a rock-salt MgO supercell with 4 of its 16 Mg atoms replaced by Be (single SQS, (001) film under +1% biaxial strain, space group P1, pseudocubic axes a ≤ b) was studied in DFT-LDA (remark: the same calculation in r2SCAN+rVV10 missed its lab check; r2SCAN+rVV10 missed a lab check of how strain shifts anatase's soft mode), where its soft-mode frequency along the c axis equals 392 cm^-1, its ratio of the soft-mode dielectric strength to the ionic permittivity along a equals 0.10 and its fraction of the b-axis ionic permittivity due to the soft mode equals 0.09.